Simulation summary

formula & space group & system & theory & calculated band-gap energy [eV] & experiment \\
\hline
monoclinic CdSe$_4$Zn & P2$_1$/c & +4.5% shear, axes [001] and [010] & HSE06 hybrid DFT & 1.54 & - \\
tetragonal HfO$_6$SnSr$_2$ & P4/mmm & - & HSE06 hybrid DFT & 4.38 & - \\
CHN5O3 & Cc & - & DD-r2SCANH & 7.03 & - \\
YFe2C2 & I4/mmm & on the lattice of LaFe2C2 & HSE06 hybrid DFT & 0.00 & - \\
Cu3N & Pm-3m & - & GW (G₀W₀@r2SCAN) & 0.21 & optical gap = 1.92 eV (anti-ReO3, UV-vis absorption) \\
monoclinic CsSe$_2$V & C2/c & alternating spin-up and spin-down (110) planes & mBEEF & 0.00 & - \\
33R-SiC & R3m & at 4 GPa & HSE06 hybrid DFT & 2.92 & SiC (33R, R3m) at ambient pressure: band gap = 3.0 eV \\
monoclinic Ge$_4$SeTe$_3$ & Pm & +0.8% strain applied along the [100] axis & HSE12s & 0.41 & - \\
tetragonal La$_2$Ni$_4$P$_3$ & I$\bar{4}$m2 & - & PBEsol+DMFT & 0.00 & - \\
tetragonal PSc$_5$Se$_4$ & I4/m & -1.6% strain applied along the [100] axis & DFT (PBEsol) & 0.00 & - \\
Ba2Al2O5 & P4/mmm & - & HSE06 hybrid DFT & 2.69 & - \\
orthorhombic NiPtSe$_2$ & Pnnm & - & PBEsol+DMFT & 0.00 & - \\
rhombohedral MgS$_2$Zn & R3m & - & DD-RSH-CAM & 4.67 & - \\
C4H9As7 & P21/m & - & PBEsol+D3(BJ) & 0.00 & - \\
scheelite CaO$_4$W & - & +2% biaxial strain parallel to (100) & HSE06 hybrid DFT & 5.54 & - \\
monoclinic AuCu$_5$Ge$_2$Mg$_8$ & C2/m & - & BEEF-vdW & 0.00 & - \\